Within harmonic transition-state theory on optB88-vdW//rev-vdW-DF2, the reaction N2H4* → 2 NH2* on Rh(111) precovered with 1.9 (MeCp) per nm² (periodic surface cell of 1.57 square nanometres) (remark: the same calculation in rev-vdW-DF2 missed its lab check on clean surfaces' barriers; any barrier to entering the layer is left out) is found to have a base-10 logarithm of the reaction probability per incident gas molecule at 300 °C, if not blocked by the layer of 0.0.
the surface reaction HCOOH_ads → CHOH_ads + O_ads on Mo(110) with 7.1 × 10¹⁴ cm⁻² of preadsorbed CO (periodic surface cell of 1.12 square nanometres) was studied in harmonic transition-state theory on RPBE//rev-vdW-DF2 (remark: the barrier may be far too high, as the top wasn't joined to the reactant; any barrier to entering the layer is left out; no saddle, as the path falls straight to the products), where its base-10 logarithm of the reaction probability per incident gas molecule at 300 °C, if not blocked by the layer equals -3.5.
the reaction Al(CH3CH(CH2)CH3)3* → Al(CH3CH(CH2)CH3)2* + CH3CH(CH2)CH3* on Al/Ni-terminated NiAl(110) precovered with 1.8 dmap per nm² (1.64 nm² cell, dmap: 1-dimethylamino-2-propoxide) was studied in harmonic transition-state theory on r2SCAN+rVV10//rev-vdW-DF2 (remark: the same calculation in rev-vdW-DF2 missed its lab check on clean surfaces' barriers; the layer rearranges into a higher form than its reference, and a lower one may exist; the search may have missed a lower arrangement of the layer; any barrier to entering the layer is left out; may be too fast, as any rise to the separated fragments isn't counted), where its base-10 logarithm of the reaction probability per incident gas molecule at 300 °C, if not blocked by the layer equals -6.6.
Within harmonic transition-state theory on r2SCAN+rVV10//rev-vdW-DF2, CH₃CH₂I* → CH₃CHI* + H* on Ru(0001) precovered with 4.9 I/nm² (periodic surface cell of 1.02 square nanometres) (remark: the same calculation in rev-vdW-DF2 missed its lab check on clean surfaces' barriers; any barrier to entering the layer is left out) is found to have a base-10 logarithm of the reaction probability per incident gas molecule at 300 °C, if not blocked by the layer of -4.6.
Within harmonic transition-state theory on RPBE//rev-vdW-DF2, the reaction SiCl4* → SiCl3* + Cl* on Si-terminated MnP-type RhSi(011) (axes b < a < c) precovered with 20.2 Rh per nm² (1.58 nm² cell) (remark: the saddle is mainly another motion than the bond's breaking; may be too fast, as any rise to the separated fragments isn't counted) is found to have a log10 of the reaction probability per gas-surface collision at 300 °C of -9.6.
Within harmonic transition-state theory on RPBE//rev-vdW-DF2, the reaction Mo((CH3)3CN)2(N(CH3)2)2* → Mo((CH3)3CN)2(N(CH3)2)* + N(CH3)2* on Si-terminated tetragonal MoSi2(112) precovered with 4.8 Cl per nm² (1.65 nm² cell) (remark: the surface itself rearranges; the layer rearranges into a higher form than its reference, and a lower one may exist; any barrier to entering the layer is left out; may be too fast, as any rise to the separated fragments isn't counted) is found to have a base-10 logarithm of the reaction probability per incident gas molecule at 300 °C, if not blocked by the layer of -50.1.
the transfer of one hydrogen atom from SiH₃N(CH₃)₂* to the surface, leaving SiH₂N(CH₃)₂*, on CoSi(100) (Co/Si-terminated, 3.4 preadsorbed N(CH₃)₂/nm²) (periodic surface cell of 1.17 square nanometres) was studied in harmonic transition-state theory on r2SCAN+rVV10//rev-vdW-DF2 (remark: the same calculation in rev-vdW-DF2 missed its lab check on clean surfaces' barriers; the layer rearranges into a higher form than its reference, and a lower one may exist; the slab's lower magnetic state isn't used; may be too fast, as any rise to the separated fragments isn't counted), where its base-10 logarithm of the reaction probability per incident gas molecule at 300 °C, if not blocked by the layer equals 0.0.
Within harmonic transition-state theory on r2SCAN+rVV10//rev-vdW-DF2, SiHCl₃(ads) → SiHCl₂(ads) + Cl(ads) on Si-terminated CoSi₂(111) at an Cl precoverage of 9.0 nm⁻² (periodic surface cell of 1.12 square nanometres) (remark: the same calculation in rev-vdW-DF2 missed its lab check on clean surfaces' barriers; the barrier may be too high, as the path starts above the reactants' lowest state; the saddle has no imaginary mode on a rigid slab; may include a further rebuilding of the surface; the saddle is mainly another motion than the bond's breaking) is found to have a base-10 logarithm of the reaction probability per incident gas molecule at 300 °C, if not blocked by the layer of -31.9.